Q: What does DFT-HSE06 give for the neutral point defect Li_i in rhombohedral TiSn3S6Se2 (No. 166) (24-atom host supercell, chemical potentials taken from the elemental phases) (remark: doubtful: it includes the strain energy of another functional's geometry)?
A: The formation energy is -2.14 eV.

Task: estimate the DFT-r2SCAN result for the neutral point defect Li_i in monoclinic Li2NiCuO4 (No. 10) (32-atom host supercell, chemical potentials taken from the elemental phases).
Answer: formation energy -1.65 eV